Calculated properties

When YP₃O₉ in #9 is calculated with r2SCAN (remark: signs depend on the cell's orientation), the piezoelectric modulus e31 is 0.01 C/m2, the piezoelectric modulus e32 is 0.07 C/m2, the piezoelectric modulus e33 is -0.06 C/m2 and the piezoelectric modulus e35 is -0.07 C/m2. We ran r2SCAN+U and HSE06 on MnFeV₄O₁₂ in #5 (remark: signs depend on the cell's orientation) and found that its piezoelectric modulus e34 is -0.07 C/m2 and its piezoelectric modulus e36 is 0.12 C/m2. When BaMg₂Ga₂N₄ in #8 is calculated with r2SCAN (remark: signs depend on the cell's orientation), the piezoelectric modulus e31 is 0.09 C/m2, the piezoelectric modulus e32 is -0.37 C/m2, the piezoelectric modulus e33 is 0.23 C/m2 and the piezoelectric modulus e35 is 0.00 C/m2. When Ba3NbO6 in P1 is calculated with r2SCAN and HSE06 (remark: signs depend on the cell's orientation), the piezoelectric modulus e31 is 0.04 C/m2, the piezoelectric modulus e32 is -0.12 C/m2, the piezoelectric modulus e33 is -0.17 C/m2, the piezoelectric modulus e34 is -0.15 C/m2, the piezoelectric modulus e35 is 0.05 C/m2 and the piezoelectric modulus e36 is 0.06 C/m2.